[r2SCAN+D3(BJ)] stibnite (Sb2S3), +1.5% uniaxial strain along [001], other dimensions held: effective mass of electrons = 0.42 m0
[rVV10] C12H14N4O6Zn [P-1], at 0.5 GPa: effective mass of electrons = 1.82 m0
[rSCAN] Al3 O7 Sb1 [R3m], on the lattice of Al3PO7: effective mass of electrons = 0.57 m0
[MVS] P1 Pb1 Rb1 [P6_3mc], on the lattice of RbPbAs: effective mass of electrons = 0.27 m0
[mTASK] Ag1 Al1 Cd2 Se4 [Cm]: effective mass of electrons = 0.20 m0
[r²SCAN] Rb2HfCl4Br2 [C2/m] (remark: doubtful): effective mass of electrons = 1.56 m0
[vdW-DF-C09] Ca2 S4 Si1 [P2_1/m]: effective mass of electrons = 0.63 m0
[r²SCAN] Ga1 In4 P5 [I-4]: effective mass of electrons = 0.08 m0